First-principles data

Task: estimate the ωB97X-D3(BJ) result for the reactant complex of the gas-phase addition Nb((CH3)3CN)(N(CH3)2)3 + BH3 → NbH(BH2NC(CH3)3)(N(CH3)2)3 (singlet).
Answer: N-B Mayer bond order (additional bond between the two reactants) 0.87 and total Hirshfeld charge on the first reactant's atoms 0.26 e